First-principles data

Calculations on a short-circuited IrO₂(100)/HfO₂(001)/IrO₂(100) capacitor with a polar Pca2_1 film and O-terminated electrodes (8 cation planes thick, rutile IrO2 strained to fit the film, abrupt single-domain model, polarization counted from cubic fluorite, at the interface that the polarization points toward) with r2SCAN+rVV10 (remark: not checked against measurements; the electrode is strained by up to 5.1%; the film became distorted at an interface; the film reconstructed here) yield an areal density of O(film)–Ir(electrode) contacts of 7.6 per nm², a minimum distance between O in the film and Ir in the electrode of 1.90 Å, an average contact length d_avg from oxygen in the film to iridium in the electrode of 2.02 Å, an areal density of Hf(film)–O(electrode) contacts of 11.5 per nm², a minimum distance between Hf in the film and O in the electrode of 2.03 Å and an average contact length d_avg from hafnium in the film to oxygen in the electrode of 2.17 Å.
Calculations on a shorted MIM structure with iridium-terminated IrAl(001) plates and a (001)-oriented P4mm KNbO₃ insulator (17 cation planes thick, ending in NbO2, CsCl-type IrAl strained to fit the film, abrupt single-domain model, at the interface that the polarization points away from) with r2SCAN+rVV10 (remark: not checked against measurements; the electrode is strained by up to 6.1%) yield an areal density of O(film)–Ir(electrode) contacts of 12.7 per nm², a minimum distance between O in the film and Ir in the electrode of 2.11 Å, an average contact length d_avg from oxygen in the film to iridium in the electrode of 2.11 Å, an areal density of Nb(film)–Ir(electrode) contacts of 25.4 per nm², a minimum distance between Nb in the film and Ir in the electrode of 2.90 Å and an average contact length d_avg from niobium in the film to iridium in the electrode of 2.90 Å.
With r2SCAN+rVV10, we obtain for a short-circuited IrO₂(100)/Hf₀.₅Zr₀.₅O₂(001)/IrO₂(100) capacitor with a polar Pca2_1 film and O-terminated electrodes (8 cation planes thick, ordered alloy, rutile IrO2 strained to fit the film, abrupt single-domain model, polarization counted from cubic fluorite, at the interface that the polarization points toward) (remark: not checked against measurements; the film became distorted at an interface; the film reconstructed here) an areal density of O(film)–Ir(electrode) contacts of 7.6 per nm², a minimum distance between O in the film and Ir in the electrode of 1.90 Å, an average contact length d_avg from oxygen in the film to iridium in the electrode of 2.01 Å, an areal density of Hf(film)–O(electrode) contacts of 5.0 per nm², a minimum distance between Hf in the film and O in the electrode of 2.04 Å and an average contact length d_avg from hafnium in the film to oxygen in the electrode of 2.13 Å.
With r2SCAN+rVV10, we obtain for a shorted MIM structure with iridium-terminated IrAl(001) plates and a (001)-oriented P4mm BaTiO₃ insulator (16 cation planes thick, ending in TiO2 below and BaO above, CsCl-type IrAl strained to fit the film, abrupt single-domain model, polarized toward the top interface, at the interface that the polarization points away from) (remark: not checked against measurements; the electrode is strained by up to 6.2%) an areal density of O(film)–Ir(electrode) contacts of 12.7 per nm², a minimum distance between O in the film and Ir in the electrode of 2.07 Å, an average contact length d_avg from oxygen in the film to iridium in the electrode of 2.07 Å, an areal density of Ti(film)–Ir(electrode) contacts of 25.4 per nm², a minimum distance between Ti in the film and Ir in the electrode of 2.92 Å and an average contact length d_avg from titanium in the film to iridium in the electrode of 2.92 Å.
With r2SCAN+rVV10, we obtain for a polar o-phase (Pca21) Hf₀.₅Zr₀.₅O₂ (001) layer between two grounded Ir (001) contacts (8 cation planes thick, ordered alloy, fcc Ir strained to fit the film, abrupt single-domain model, polarization counted from cubic fluorite, at the interface that the polarization points toward) (remark: not checked against measurements; the electrode is strained by up to 7.4%; an electrode reconstructed) an areal density of O(film)–Ir(electrode) contacts of 7.6 per nm², a minimum distance between O in the film and Ir in the electrode of 2.06 Å, an average contact length d_avg from oxygen in the film to iridium in the electrode of 2.07 Å, an areal density of Zr(film)–Ir(electrode) contacts of 15.1 per nm², a minimum distance between Zr in the film and Ir in the electrode of 2.86 Å and an average contact length d_avg from zirconium in the film to iridium in the electrode of 3.02 Å.
Calculations on an MFM capacitor at V = 0 (film: Pca21 HfO₂ (001), both electrodes: Ir (111)) (8 cation planes thick, fcc Ir strained to fit the film, abrupt single-domain model, polarization counted from cubic fluorite, at the interface that the polarization points away from) with r2SCAN+rVV10 (remark: not checked against measurements; the electrode is strained by up to 6.4%) yield an areal density of O(film)–Ir(electrode) contacts of 7.6 per nm², a minimum distance between O in the film and Ir in the electrode of 1.98 Å, an average contact length d_avg from oxygen in the film to iridium in the electrode of 1.98 Å, an areal density of Hf(film)–Ir(electrode) contacts of 22.9 per nm², a minimum distance between Hf in the film and Ir in the electrode of 3.43 Å and an average contact length d_avg from hafnium in the film to iridium in the electrode of 3.54 Å.